DFT results

Formula; Symmetry; Case; Theory; Remark; Result
SrPbTeO6; P312, trigonal; cell parameters taken from SrSnTeO6; DFT-PBEsol; -; "Hill shear modulus 39.53 GPa; Young's modulus (Voigt–Reuss–Hill average) 105.7 GPa; C11 209.7 GPa; C12 129.6 GPa; C13 69.12 GPa"
Ga2Al3BAs6; Cm, monoclinic; -; PET-OMAD-S (machine-learned potential); -; "Hill shear modulus 40.76 GPa; Young's modulus (Voigt–Reuss–Hill average) 103.0 GPa; ν (Hill average) 0.263; Vickers hardness (empirical model) 6.154 GPa; isotropic aggregate VP 5.337 km/s; vt (polycrystal) 3.027 km/s"
PdSiSe; Pca2_1, orthorhombic; cell parameters taken from PdSiS; PET-MAD-S 1.6 (machine-learned potential); -; "Hill shear modulus 66.18 GPa; Young's modulus (Voigt–Reuss–Hill average) 175.4 GPa; ν (Hill average) 0.325; isotropic aggregate VP 5.987 km/s; vt (polycrystal) 3.047 km/s; elastic Debye temperature θD 398.7 K"
VAs2; I4/mmm; -; PET-OMat-S (machine-learned potential); -; "Hill shear modulus 54.28 GPa; Young's modulus (Voigt–Reuss–Hill average) 140.6 GPa; C11 222.2 GPa; C12 71.30 GPa; C13 97.34 GPa; C33 110.3 GPa"
SrAg6Si2; P4/mmm, tetragonal; -; DFT-PBEsol; doubtful; "Hill shear modulus 38.90 GPa; C33 140.7 GPa; ν (Hill average) 0.321; isotropic aggregate VP 4.303 km/s; vt (polycrystal) 2.209 km/s; elastic Debye temperature θD 279.5 K"
In4Al3P6Sb; R3m, rhombohedral; cell parameters taken from In4Ga3P6Sb; PET-OMat-S (machine-learned potential); -; "Hill shear modulus 32.68 GPa; Young's modulus (Voigt–Reuss–Hill average) 83.09 GPa; C11 108.3 GPa; C12 38.35 GPa; C13 32.20 GPa; C33 123.2 GPa"
RuCoPt2Al6; P3m1; -; SevenNet-0 (machine-learned potential); -; "Hill shear modulus 36.84 GPa; Young's modulus (Voigt–Reuss–Hill average) 101.6 GPa; C11 194.4 GPa; C12 125.9 GPa; C13 100.8 GPa; C33 220.0 GPa"
Heusler MnCo2Si; Fm-3m; -; SevenNet-0 (machine-learned potential); -; "Hill shear modulus 43.38 GPa; Young's modulus (Voigt–Reuss–Hill average) 121.3 GPa; C11 212.8 GPa; C12 191.7 GPa; C44 99.67 GPa; ν (Hill average) 0.398"
InAlS2; C2/c, monoclinic; -; SevenNet-l3i5 (machine-learned potential); doubtful: it relaxed to a cell whose proportions differ from the given one's by over 8%; "Hill shear modulus 7.12 GPa; Young's modulus (Voigt–Reuss–Hill average) 17.87 GPa; ν (Hill average) 0.256; isotropic aggregate VP 2.569 km/s; vt (polycrystal) 1.472 km/s; elastic Debye temperature θD 164.3 K"
Fe2Pt2PdNi2; C2/m; -; PET-OMat-S (machine-learned potential); -; "Hill shear modulus 96.80 GPa; Young's modulus (Voigt–Reuss–Hill average) 210.5 GPa; ν (Hill average) 0.087; isotropic aggregate VP 3.988 km/s; vt (polycrystal) 2.681 km/s; elastic Debye temperature θD 372.8 K"
Ca2LaIn9; I4/mmm, tetragonal; I4/mmm atomic arrangement with 67% mixed pairs; MACE-MPA-0 (machine-learned potential); -; "Hill shear modulus 21.13 GPa; Young's modulus (Voigt–Reuss–Hill average) 52.89 GPa; frequency of the highest optical mode at Γ in the computed cell 161.9 cm⁻¹; energy relative to the ordered P4/mmm structure 6.370 meV atom⁻¹; ν (Hill average) 0.252; isotropic aggregate VP 3.145 km/s"
V2CuZn; Ama2; -; SevenNet-0 (machine-learned potential); -; "Hill shear modulus 23.00 GPa; Young's modulus (Voigt–Reuss–Hill average) 65.57 GPa; ν (Hill average) 0.425; isotropic aggregate VP 4.975 km/s; vt (polycrystal) 1.792 km/s; elastic Debye temperature θD 255.3 K"